First-principles data

Task: estimate the PBE result for GaAlO3 in R32.
Answer: mean atomic volume 9.4 Å^3/atom

Task: estimate the r2SCAN+D3(BJ) result for P substituting for Se in Al2SeS in P-6m2 (12.5% P).
Answer: highest spin moment of any atom 0.166 μB